* tetragonal Pd5InP in P4/mmm, No. 123: anisotropic Eliashberg theory in r2SCAN superconducting temperature by anisotropic Eliashberg theory in r2SCAN 0.0 K
* La2Ni4ZnSi3 in P-4m2: anisotropic Eliashberg theory in r2SCAN superconducting temperature by anisotropic Eliashberg theory in r2SCAN 0.6 K
* Sc3Bi2Se in P-3m1: anisotropic Eliashberg theory in r2SCAN superconducting temperature by anisotropic Eliashberg theory in r2SCAN 0.0 K
* hexagonal YMgZn4 in P6/mmm, No. 191: anisotropic Eliashberg theory in r2SCAN superconducting temperature by anisotropic Eliashberg theory in r2SCAN 1.3 K
* rhombohedral Zr4CN3 in R-3m, No. 166: anisotropic Eliashberg theory in r2SCAN superconducting temperature by anisotropic Eliashberg theory in r2SCAN 8.4 K
* tetragonal Ba2In7Ge in P4mm, No. 99: anisotropic Eliashberg theory in r2SCAN superconducting temperature by anisotropic Eliashberg theory in r2SCAN 1.0 K
* SrCoAl4 in Pmma: anisotropic Eliashberg theory in r2SCAN superconducting temperature by anisotropic Eliashberg theory in r2SCAN 0.0 K
* rhombohedral HfTaC2 in R-3m, No. 166: anisotropic Eliashberg theory in r2SCAN superconducting temperature by anisotropic Eliashberg theory in r2SCAN 3.8 K